Calculated properties

When MgTe₂Tl₂ (Ibam) is calculated with r2SCAN+rVV10, the total (electronic + ionic) dielectric constant ε0 for screening of a point charge is 22.1. We ran r2SCAN on Cs₂HfO₃ (Cmcm) and found that its total (electronic + ionic) dielectric constant ε0 for screening of a point charge is 11.8. We ran r2SCAN on TmWN3 (C2/c) and found that its total (electronic + ionic) dielectric constant ε0 for screening of a point charge is 14.4. When GaSi4C4N (C2) is calculated with r2SCAN, the total (electronic + ionic) dielectric constant ε0 for screening of a point charge is 10.1. We ran r2SCAN on InNaS₃Zn (R3m) and found that its total (electronic + ionic) dielectric constant ε0 for screening of a point charge is 11.5. When AsGe₂MgP₃Zn (P1) is calculated with r2SCAN+rVV10, the total (electronic + ionic) dielectric constant ε0 for screening of a point charge is 11.9. When NaSbSe₂ (P2₁/c) is calculated with r2SCAN+rVV10, the total (electronic + ionic) dielectric constant ε0 for screening of a point charge is 24.9. When Zn2Al3Sb3Te2 (C2) is calculated with r2SCAN+rVV10, the total (electronic + ionic) dielectric constant ε0 for screening of a point charge is 11.4. We ran r2SCAN+rVV10 on GdFeO3-type BaS₃Zr and found that its total (electronic + ionic) dielectric constant ε0 for screening of a point charge is 61.7. We ran r2SCAN on O₂TeY₂ (Amm2) and found that its total (electronic + ionic) dielectric constant ε0 for screening of a point charge is 15.1. When InSe₂Tl (I4̄2d) is calculated with r2SCAN+rVV10, the total (electronic + ionic) dielectric constant ε0 for screening of a point charge is 19.3. When As₂SSe₂ (C2/m) is calculated with r2SCAN+D4, the total (electronic + ionic) dielectric constant ε0 for screening of a point charge is 42.6.